Formula	Symmetry	Case	Method	Result
In5Ga2As7	Cm	Sn substituting for Ga (site 1 of 2), 1 in 6	r²SCAN	calculated gap between filled and empty levels 0.000 eV
Sb4Te3	R-3m, #166	Ag_Sb center (3-fold site), 1 in 16	HSE06	calculated gap between filled and empty levels 0.000 eV
CsZn4P3	P4/mmm, #123	-	AM05	calculated gap between filled and empty levels 0.189 eV
Pb4SnSe5	R-3m, #166	S_Se center (site 2 of 3), 20% S	HISS+SOC	calculated gap between filled and empty levels 0.098 eV
Cs4Au2AsBi	Amm2, #38	Sn_Bi center, 1 in 4	SOGGA	calculated gap between filled and empty levels 0.117 eV
SrCo2N2	I4/mcm, #140	V_Sr[0] center, 30-atom cell	r2SCAN+rVV10	calculated gap between filled and empty levels 0.000 eV
Gd2CuS2Te2O14	P-1, #2	-	HSE06	calculated gap between filled and empty levels 4.072 eV; largest spin moment on one atom 6.936 μB
La2H2Cl3I	P3m1, #156	F_i[0] center, 32-atom cell	r2SCAN+D3(BJ)	calculated gap between filled and empty levels 0.000 eV